compound	symmetry	case	theory	remark	result
gas-phase oxidative addition Ru(tmm)(CO)2 + H2S → RuH(tmm)(SH)(CO)2	-	tmm: trimethylenemethane	PBE0-D3(BJ)//ωB97X-D3(BJ)	the same calculation in ωB97M-V missed its lab check on transition metals' reaction enthalpies; a species has a lower, rearranged form; a species is a high-lying triplet, not what would really form	ΔHr(T = 298 K) 66.3 kJ/mol
the aqueous oxidation of the Si-Ge bond of SiH(GeH3)(OH)-GeH3 (a cluster model of SiGe) by H2O2 with HCl	-	3 further explicit waters, etchant at 1 mol/L, its parts already together, multistep oxidation	LC-ωPBE-D3(BJ)/SMD//B3LYP-D4	this method missed its lab check; ωB97M-V's barriers for Ge and SiGe are far above those from measured etch rates	largest free energy barrier at 25 °C measured from the reactants or any preceding minimum 111.6 kJ/mol; decadic logarithm of the Eyring–Polanyi rate per bond in s⁻¹ at 25 °C with the pre-formed etchant complex at 1 mol dm⁻³ -6.8
a single Co adatom on monolayer h-BN under 1.5% of biaxial tension	-	-	HSE06//r2SCAN+rVV10	the same calculation in r2SCAN+rVV10 missed its lab check on barriers	Ea for hopping along the fast-diffusion direction 0.027 eV
amorphous In2O3 with an amorphous HfO2 overlayer	-	O atom (bonded to 1 Al at 1.82 Å and 2 In at 2.09 to 2.28 Å; bonded to the added Al; 3.2 Å into the amorphous In2O3 from the interface) at Al on In's site with added H (charge +3; 4.1 Å into the amorphous In2O3 from the interface) in a stack	HSE06 hybrid DFT	one small model of the interface; includes a wider rearrangement of the stack	IAO partial charge on O in the ground state -0.88 e
CH2CH2OH* on (CH3)3CN-precovered Mo(110), 2.9 (CH3)3CN nm⁻²	-	1.75 nm² cell	RPBE//rev-vdW-DF2	the same calculation in rev-vdW-DF2 missed its lab check on clean surfaces; the clean surface was searched harder than the layer; the clean surface's cell may differ in width	change in E_ads with respect to the pristine surface (positive = less strongly bound) 1.25 eV
gaseous Sb(vinyl)3	-	name: trivinylantimony	binary-encounter-Bethe (BEB) theory on G0W0 levels//ωB97X-D3(BJ)	not checked against measurements	kiz (Maxwellian, Te = 2 eV) 8.7e-16 m³/s; kiz (Maxwellian, Te = 3 eV) 6.1e-15 m³/s; kiz (Maxwellian, Te = 5 eV) 3.5e-14 m³/s; kiz (Maxwellian, Te = 10 eV) 1.6e-13 m³/s
α-cristobalite SiO2(101) with 4.9 single silanols per nm²	-	reaction O-SiHMe2* + O3 → O-SiMe2(OOOH)* (oxidant's insertion; following O-H* + SiH2Me2 → O-SiHMe2* + H2; the grafted Si is bonded to one O of the surface), 1.63 nm² cell	ωB97M-V//r2SCAN+rVV10	not checked against measurements; one determinant describes ozone poorly	surface reaction barrier from the adsorbed reactant, E_act 0.46 eV; transition-state energy relative to the separated reactants 0.14 eV; reverse reaction barrier 4.27 eV; overall activation energy, largest rise from any state to a later one 0.46 eV
elementary step Si3H8* → SiH3SiHSiH3* + H* on CoSi(100) (Co/Si termination, PF3 precoverage 4.3 nm⁻²)	-	1.17 nm² cell	harmonic transition-state theory on rev-vdW-DF2	this method missed its lab check on clean surfaces' barriers; an adsorbate has partly split; further bonds break past the saddle	log10 of the site-normalized backward rate constant in s⁻¹ at unit coverages, 300 °C 4.1
Ge (Fd-3m) with V on 1.56% of the Ge sites (6.8×10²⁰ cm⁻³)	-	periodic array of neutral dopants, at the undoped r2SCAN lattice, no spin-orbit coupling, conduction band edge taken at L	HSE06 on r2SCAN geometries	not checked against measurements; the band edge that is followed isn't the host's outermost in this method	calculated undoped host band gap 0.734 eV
reaction Ir(MeCp)(cod)* → Ir(cod)* + (MeCp)* on Ir(111) precovered with 5.6 CO per nm²	-	1.61 nm² cell, cod: 1,5-cyclooctadiene	harmonic transition-state theory on RPBE//rev-vdW-DF2	DFT didn't follow the whole path; may be too fast, as any rise to the separated fragments isn't counted; the reactant is unbound in this method, so this means little	decadic logarithm of the forward rate coefficient in s⁻¹ at 200 °C -7.4; decadic logarithm of the forward rate coefficient in s⁻¹ at 300 °C -3.9; decadic logarithm of the forward rate coefficient in s⁻¹ at 400 °C -1.5
cuprite Cu2O	-	Nb at the Cu position (Nb_Cu)	r2SCAN meta-GGA	this charge state isn't settled	dNN(Nb–O) at q = +2 1.98 Å; niobium displacement from the lattice site in the +2 charge state 0.02 Å
gas-phase ligand exchange Ti(N(CH3)2)2Cl2 + Si2H6 → TiH(N(CH3)2)2Cl + SiH3SiH2Cl	-	-	transition-state theory with Eckart tunneling on ωB97M-V//ωB97X-D3(BJ)	not checked against measurements	log10(k∞/k_coll) at 100 °C -22.6; log10(k∞/k_coll) at 200 °C -19.1; log10(k∞/k_coll) at 300 °C -16.8; log10(k∞/k_coll) at 400 °C -15.2
cubic Ni-Al compound NiAl	Pm-3m	defect complex of Si_Al with off-centre O_Ni, CsCl type structure, 108-site supercell, 3.79 Å apart, on lattice sites 4.75 Å apart, sharing 1 host neighbour, O beside 4 Al and 1 Ni	PBEsol on rescaled r2SCAN geometries	not checked against measurements; may include binding to the vacancy beside O	Eb (positive if bound) 0.053 eV
one-electron aqueous reduction converting [WO2F(OH)2(H2O)]⁻ into [WOF(OH)4]²⁻	-	-	ωB97M-V/C-PCM//B3LYP-D4 with no outer waters and a literature proton hydration energy	the same calculation in ωB97M-V/SMD missed its lab check	standard electrode potential vs SHE -1.35 V
hexagonal aluminum nitride (AlN)	P63mc	N_i at the ⟨c⟩ screw threading dislocation core, Burgers vector [0001], line along [0001], lowest core structure found, one defect per 10.0 Å of line	HSE06 on r2SCAN geometries	not checked against measurements	thermodynamically stable defect charge state at the core, midgap Fermi level -1 e; thermodynamically stable defect charge state in bulk, midgap Fermi level -1 e; +1/-1 charge-state transition energy at the dislocation core, referenced to the bulk valence band edge 2.57 eV; charge transition level ε(+2/+1) in the bulk, relative to the VBM 0.40 eV; charge transition level ε(+1/0) in the bulk, relative to the VBM 2.19 eV; charge transition level ε(0/-1) in the bulk, relative to the VBM 2.71 eV
elementary step HCl* → Cl* + H* over the silicon-terminated (112) facet of tetragonal WSi2 with fluorine preadsorbed at 12.1 atoms nm⁻²	-	1.24 nm² cell	harmonic transition-state theory on RPBE//rev-vdW-DF2	the surface itself rearranges; the layer rearranges into a higher form than its reference, and a lower one may exist; the layer has a lower arrangement that the search missed; the search may have missed a lower arrangement of the layer; may include a further rebuilding of the surface; the saddle is mainly another motion than the bond's breaking	log10 of the site-normalized backward rate constant in s⁻¹ at unit coverages, 300 °C -2.0
cubic lithium fluoride (LiF)	Fm-3m	in tension along [111], other stresses relaxed	r2SCAN meta-GGA	past the first instability in r2SCAN	true axial stress σt under 17.5% tensile strain 23.2 GPa; true axial stress σt under 20% tensile strain 25.8 GPa; true axial stress σt under 22.5% tensile strain 27.9 GPa; true axial stress σt under 25% tensile strain 29.9 GPa; true axial stress σt under 27.5% tensile strain 31.5 GPa; true axial stress σt under 30% tensile strain 33.1 GPa
SiH2Cl2 adsorbed on Si-terminated CoSi2(111) precovered with 1.3 iPr-amd per nm²	-	1.49 nm² cell, iPr-amd: N,N'-diisopropylacetamidinate	r2SCAN+rVV10//rev-vdW-DF2	the same calculation in rev-vdW-DF2 missed its lab check on clean surfaces; the clean surface's cell may differ in width	change in E_ads with respect to the pristine surface (positive = less strongly bound) -0.01 eV
rhombohedral zinc indium gallium oxide (ZnInGaO4)	R3m	Co at the Zn position (Co_Zn), ordered model, charge +1, 4 unpaired electrons, no free-carrier scattering, 1e20 defects/cm³, averaged over directions	HSE06 (partly with r2SCAN force constants) + T-matrix and Boltzmann transport	the same calculation in r2SCAN missed its lab check on dopants that give free carriers; the defect's scattering is probably a little low; leaves out scattering by the defect's spin or reorientation; the change in the bonds probably reaches beyond the atoms calculated; the real, disordered material conducts heat much less well	κ_lat at room temperature with the defect modeled as a pure force-constant perturbation 22.3 W/mK
CH2OH adsorbed on Ru(0001) precovered with 2,4-dimethylpentadienyl at 1.3 per nm²	-	1.59 nm² cell, dmpd: 2,4-dimethylpentadienyl	rev-vdW-DF2	-	d(C_ads–Ru_surf), shortest 2.13 Å; d(O_ads–Ru_surf), shortest 2.26 Å; d_C–H of the adsorbed species 1.10 Å; d_C–O of the adsorbed species 1.49 Å; d_O–H of the adsorbed species 0.98 Å
zircon-type HfSiO4	-	Si-on-Hf antisite next to a Si-on-Hf antisite (Si_Hf–Si_Hf), charge +1, spin 1/2, about C1 symmetry, nucleus: Si with 4 O at 1.61 to 1.70 Å, 1.7 Å from the atom with the most spin	r2SCAN on HSE06 geometries	-	site spin magnetisation (Voronoi-cell integration) -0.008 electrons
luzonite-type Ga0.75Al0.25As	-	Ni at an interstitial site (Ni_i), an ordered alloy, with the pure elements as reservoirs	rev-vdW-DF2 with HSE06 band edges	a lower state may be missing; not checked against measurements	E_form (EF at midgap) 1.46 eV; stable charge state q at midgap EF 0.00 e
H-terminated Si(100)-(2×1) (one H per dimer atom)	-	etch step (*Si)2(*SiH)SiF + HF(g) + H2O(g) → (*Si)(*SiH)SiF2 + *SiH + H2O(g) (HF breaking the Si-Si back bond, with H2O as the proton's relay; doped with P; P in place of a subsurface Si, two bonds from the site), 1.18 nm² cell	HSE06-D3(BJ)//r2SCAN+rVV10	for very heavy doping, and the dopant's effect is uncertain by about 0.1 eV; its k-points omit Γ, so the gap may be too wide	calculated E_LUMO − E_HOMO of the reacted thin slab (surface states counted, any gas product removed) 1.04 eV; E_HOMO of the reacted slab (E_vac = 0, any gas product removed) -5.07 eV; lowest unoccupied energy level of the slab relative to vacuum after the reaction step and removal of any gaseous product -4.03 eV
4H-SiC(0001), with one OH on each top Si atom	-	reaction O-H* + WF6 → O-WF5* + HF (first ligand exchange), 0.98 nm² cell	RPBE//r2SCAN+rVV10	not checked against measurements; on the hexagonally stacked one of this polytype's two terraces; that state lies past the path's highest saddle	reactant adsorption energy (negative if bound) 1.40 eV